First-principles data

Calculations on La4CuMn3P3O4Te [Pmm2] with r2SCAN yield a modulus of rigidity (G) of 41 GPa and a Young's modulus of elasticity of 104 GPa. Calculations on Nb$_2$Fe$_3$Zn [P6$_3$/mmc, hexagonal] with r²SCAN+rVV10 yield a modulus of rigidity (G) of 79 GPa and a Young's modulus of elasticity of 206 GPa. With r2SCAN, we obtain for Li$_2$Tc$_4$O$_9$ [P$\bar{3}$c1, trigonal] a modulus of rigidity (G) of 36 GPa and a Young's modulus of elasticity of 98 GPa. Calculations on chalcopyrite MgSnSb$_2$ with r²SCAN+rVV10 yield a modulus of rigidity (G) of 18 GPa and a Young's modulus of elasticity of 47 GPa. Calculations on MnPdSb$_6$ [Pn$\bar{3}$, cubic] with r²SCAN+rVV10 yield a modulus of rigidity (G) of 36 GPa and a Young's modulus of elasticity of 83 GPa. With r2SCAN, we obtain for CaZn$_3$O$_4$ [Cm, monoclinic] a modulus of rigidity (G) of 26 GPa and a Young's modulus of elasticity of 74 GPa. With r2SCAN, we obtain for MoTcP$_2$ [P$\bar{6}$m2, hexagonal] a modulus of rigidity (G) of 115 GPa and a Young's modulus of elasticity of 296 GPa. With r2SCAN, we obtain for Li$_3$Mg$_2$Hf$_2$O$_6$N [C2/m, monoclinic] a modulus of rigidity (G) of 53 GPa and a Young's modulus of elasticity of 139 GPa. Calculations on V8Mn5Al3 [R3m] with r2SCAN yield a modulus of rigidity (G) of 68 GPa and a Young's modulus of elasticity of 165 GPa. With r²SCAN+U, we obtain for Sr$_2$Co$_2$O$_5$ [Pnma, orthorhombic] a modulus of rigidity (G) of 54 GPa and a Young's modulus of elasticity of 140 GPa. With r²SCAN+U, we obtain for AgFeF$_5$ [P$\bar{1}$, triclinic] a modulus of rigidity (G) of 23 GPa and a Young's modulus of elasticity of 57 GPa. With r²SCAN+rVV10, we obtain for B$_{34}$O$_9$S$_{28}$ [P1, triclinic] a modulus of rigidity (G) of 33 GPa and a Young's modulus of elasticity of 81 GPa. Calculations on YSAG (yttrium scandium aluminum garnet) with r2SCAN yield a modulus of rigidity (G) of 92 GPa and a Young's modulus of elasticity of 234 GPa. With r2SCAN, we obtain for La$_4$Fe$_6$O$_{15}$ [Cm, monoclinic] a modulus of rigidity (G) of 43 GPa and a Young's modulus of elasticity of 115 GPa. With r²SCAN+rVV10, we obtain for Ni$_4$AgZn$_4$Al [P4/m, tetragonal] a modulus of rigidity (G) of 44 GPa and a Young's modulus of elasticity of 122 GPa. Calculations on Be(PF$_6$)F [R$\bar{3}$, rhombohedral] with r²SCAN+rVV10 yield a modulus of rigidity (G) of 8 GPa and a Young's modulus of elasticity of 20 GPa. With r2SCAN, we obtain for HfSe [P$\bar{6}$m2, hexagonal] a modulus of rigidity (G) of 82.6 GPa and a Young's modulus of elasticity of 206 GPa. With r²SCAN+U+rVV10, we obtain for Ni$_2$MnO$_6$ [P$\bar{3}$1m, trigonal] a modulus of rigidity (G) of 50 GPa and a Young's modulus of elasticity of 124 GPa. Calculations on AlVSiBO6 [P21/c] with r²SCAN+U yield a modulus of rigidity (G) of 126 GPa and a Young's modulus of elasticity of 313 GPa. With r²SCAN+U, we obtain for KCo3O4 [P3121] a modulus of rigidity (G) of 44 GPa and a Young's modulus of elasticity of 117 GPa. Calculations on Mg$_3$MnO$_4$ [R$\bar{3}$m, rhombohedral] with r2SCAN yield a modulus of rigidity (G) of 109 GPa and a Young's modulus of elasticity of 268 GPa. Calculations on HfZr$_2$Se$_4$ [Pnnm, orthorhombic] with r²SCAN+rVV10 yield a modulus of rigidity (G) of 57 GPa and a Young's modulus of elasticity of 142 GPa. With r2SCAN, we obtain for CrFeAl [P4/nmm, tetragonal] a modulus of rigidity (G) of 89 GPa and a Young's modulus of elasticity of 216 GPa. With r²SCAN+U, we obtain for CoFeSc$_2$GaO$_7$ [Pmma, orthorhombic] a modulus of rigidity (G) of 70 GPa and a Young's modulus of elasticity of 186 GPa. With r2SCAN, we obtain for Nd2ZrVO6 [P21/c] a modulus of rigidity (G) of 74 GPa and a Young's modulus of elasticity of 193 GPa. Calculations on Al$_5$B$_3$C$_6$ [Cm, monoclinic] with r2SCAN yield a modulus of rigidity (G) of 49 GPa and a Young's modulus of elasticity of 129 GPa. With r2SCAN, we obtain for Li$_4$Ca$_{18}$Ni$_5$Pd$_9$N$_9$ [Pmmm, orthorhombic] a modulus of rigidity (G) of 34 GPa and a Young's modulus of elasticity of 88 GPa. Calculations on orthorhombic Ru2TiCrBa3RbO12 [No. 67] with r2SCAN yield a modulus of rigidity (G) of 111 GPa and a Young's modulus of elasticity of 274 GPa. With r2SCAN, we obtain for Hf$_3$TiC$_4$ [Pm$\bar{3}$m, cubic] a modulus of rigidity (G) of 191 GPa and a Young's modulus of elasticity of 456 GPa. With r2SCAN, we obtain for Rh$_2$FeAl [P4/mmm, tetragonal] a modulus of rigidity (G) of 102 GPa and a Young's modulus of elasticity of 264 GPa. With r2SCAN, we obtain for Si3B22C4 [P1] a modulus of rigidity (G) of 193 GPa and a Young's modulus of elasticity of 447 GPa. Calculations on orthorhombic CaCrMoO4 [Pmmn, orthorhombic] with r²SCAN+U yield a modulus of rigidity (G) of 55 GPa and a Young's modulus of elasticity of 144 GPa.